DFT results

Task: estimate the DFT-LDA result for a neutral Br vacancy (next to 1 Cd and 2 V) in a sheet of V2CdBr6 (27-atom cell) (remark: not the ground state).
Answer: net magnetic moment of the simulation cell (spin only) 17 μ_B and largest single-site spin moment (m_max) 2.704 μ_B

Task: estimate the GGA-PBEsol result for tetragonal Ag₅ZnSb (P4/mmm).
Answer: length of lattice vector a 4.026 Å and unit cell dimension c 8.027 Å

Task: estimate the PET-OMat-S (machine-learned potential) result for SrPdNiAl5 (Imm2).
Answer: lowest ω_opt(Γ) (< 0 if imaginary) 64.94 cm-1

Task: estimate the DFT-LDA result for trigonal Co₂BiO₆ (P3̄1m) (remark: doubtful: it includes the strain energy of another functional's geometry).
Answer: formation energy from the elements -1.4 eV atom⁻¹